InBi in Immm, No. 71 / r2SCAN+rVV10 / imaginary dielectric function ε_2 (interband only) at 3 eV 8.1 / imaginary dielectric function ε_2 (interband only) at 5 eV 3.2
Sc2Pd6B in P4/mmm / r²SCAN / imaginary dielectric function ε_2 (interband only) at 3 eV 11 / imaginary dielectric function ε_2 (interband only) at 5 eV 7.2
CaIrInGa in Cmc2_1, No. 36 / r²SCAN / imaginary dielectric function ε_2 (interband only) at 3 eV 10 / imaginary dielectric function ε_2 (interband only) at 5 eV 6.0
Sr2Ag3AuSb4 in P-4m2, No. 115 / r2SCAN+rVV10 / imaginary dielectric function ε_2 (interband only) at 3 eV 15 / imaginary dielectric function ε_2 (interband only) at 5 eV 6.0
Ag3InGa2 in Pmmn, No. 59 / r²SCAN / imaginary dielectric function ε_2 (interband only) at 3 eV 11 / imaginary dielectric function ε_2 (interband only) at 5 eV 3.0
BaPdGa in Pbcm, No. 57 / r²SCAN / imaginary dielectric function ε_2 (interband only) at 0.5 eV 41 / imaginary dielectric function ε_2 (interband only) at 0.75 eV 30 / imaginary dielectric function ε_2 (interband only) at 1 eV 26 / imaginary dielectric function ε_2 (interband only) at 1.25 eV 26 / imaginary dielectric function ε_2 (interband only) at 1.5 eV 26 / imaginary dielectric function ε_2 (interband only) at 2 eV 19
ScNiRhGe3 in I4/mmm, No. 139 / r²SCAN / imaginary dielectric function ε_2 (interband only) at 0.5 eV 54 / imaginary dielectric function ε_2 (interband only) at 0.75 eV 40 / imaginary dielectric function ε_2 (interband only) at 1 eV 30 / imaginary dielectric function ε_2 (interband only) at 1.25 eV 26 / imaginary dielectric function ε_2 (interband only) at 1.5 eV 29 / imaginary dielectric function ε_2 (interband only) at 2 eV 20
Hf2Cu2Al3 in Cmcm, No. 63 / r²SCAN / imaginary dielectric function ε_2 (interband only) at 3 eV 17 / imaginary dielectric function ε_2 (interband only) at 5 eV 9.0